Simulation summary

In experiments on In2Ag (I4/mcm), a = 6.87, c = 5.6 Å (γ, CuAl2 type (C16)). Within PBEsol, φ-In2Ag (space group I4/mcm, No. 140) is found to have a lattice parameter along the a axis of 6.818 Å, a c-axis lattice parameter of 5.598 Å, a mass density of 8.613 g/cm^3, a mean nearest-neighbour (NN) spacing of 2.889 Å and a shortest interatomic distance of 2.799 Å.